Computed values

Compound	Space group	Theory	Remark	Piezoelectric charge constant (d11) [pC/N]	Piezoelectric charge constant (d12) [pC/N]	Piezoelectric charge constant (d13) [pC/N]	Piezoelectric charge constant (d15) [pC/N]	Piezoelectric charge constant (d24) [pC/N]	Piezoelectric charge constant (d26) [pC/N]
Cu₂ZnSiSeS₃	Cm, no. 8	r2SCAN	signs depend on the cell's orientation	0.2	-0.1	-0.2	2.2	-1.5	-0.3